DFT results

[r2SCAN on r2SCAN+rVV10 geometries] α-cristobalite SiO₂(101) surface with 4.9 single silanol groups per nm², surface O atom (bonded to H and Si, and to Ta of the adsorbate; donating an H bond to O; 0.1 Å above the adsorbate-free surface's top heavy atom) beside intact adsorbed TaI5, adsorbed at an areal density of 0.61/nm²: net Bader charge of the oxygen atom in the ground state = -1.49 e, O Bader charge (core-hole state, incl. hole charge) = -0.95 e
[r2SCAN] a-InGaZnO (In:Ga:Zn = 10:1:1), In atom (bonded to 6 O; 3.75 Å from the defect) at an O vacancy (charge 0; the missing O was bonded to 4 In; nearest metals In at 1.7 Å, In at 2.0 Å, In at 2.5 Å, In at 2.9 Å and Zn at 3.7 Å) (remark: such values missed their lab check, which had only other elements; a learned potential made the glass): ¹¹⁵In quadrupole coupling C_Q (eQV_zz/h) = 247 MHz, ηQ = 0.48
[RPBE//rev-vdW-DF2] reaction SiH4* + Cl* → SiH3* + HCl* on Si-terminated PtSi(011) (axes b < a < c) precovered with 6.3 Cl per nm², periodic surface cell of 1.58 square nanometres (remark: the surface itself rearranges; only an estimate, as no saddle converged): reverse activation barrier from the separately adsorbed products = 1.51 eV
[transition-state theory with Eckart tunneling on ωB97M-V//ωB97X-D3(BJ)] the gas-phase abstraction SiCl(CH3)3 + NH2 → SiCl(CH2)(CH3)2 + NH3: log10 of the high-pressure-limit rate constant (cm³ molecule⁻¹ s⁻¹) at 100 °C = -17.0, log10 of the high-pressure-limit rate constant (cm³ molecule⁻¹ s⁻¹) at 200 °C = -16.3, log10 of the high-pressure-limit rate constant (cm³ molecule⁻¹ s⁻¹) at 300 °C = -15.8, log10 of the high-pressure-limit rate constant (cm³ molecule⁻¹ s⁻¹) at 400 °C = -15.3
[r2SCAN+rVV10] Ge(110) with one H on each top Ge atom, etch step (*Ge)(*GeH)GeBr2 + Br(g) → (*GeH)GeBr3 + *Ge• (Br• breaking the Ge-Ge back bond; once the site has reacted with 1 HBr), in-plane supercell area: 1.36 nm2: d(Ge–Br) of the new bond in the product = 2.32 Å
[HSE06 ΔSCF on r2SCAN+rVV10 geometries] hydroxylated α-Al₂O₃(0001) slab carrying 15.3 bridging OH groups per square nanometer of surface, C atom (in a molecule with no bond to the surface; bonded to O and Co; one of 6 alike) of intact adsorbed dicobalt hexacarbonyl tert-butylacetylene, adsorbed at an areal density of 0.73/nm² (remark: not checked against measurements; less sure, as electrons probably drifted into a level that the hole pulls down): core-level C 1s binding-energy shift (relative to C bonded to O and Co in gaseous CCTBA, a mean over 6 such atoms) = -0.90 eV
[HSE06] In vacancy near the heterointerface of In₀.₅Ga₀.₅As grown pseudomorphically on InP(001), 3.7 Å inside the InP layer from interface no. 1, 4-fold P coordination (remark: one site in one model; the defect moves or rebonds away from this site): total spin magnetization in charge state -1 = 0.00 μB, minimum phosphorus–phosphorus separation across the vacancy in the -1 charge state = 2.26 Å
[LDA + Landauer transport] Ni-doped Σ3 (112)[1-10] symmetric tilt grain boundary of fcc Rh, substitutional at Rh site, 2.83 solute atoms/nm² (remark: the same calculation in r2SCAN missed its lab check on pure metals' clean boundaries; the functionals differ widely on the added resistance; what a magnetic solute adds depends strongly on the functional; the functionals differ on the solute's moment; may not be converged; its magnetic state is unsure): specific resistance of the spin-up channel = 0.819 fΩ m², AR_↓ = 0.819 fΩ m²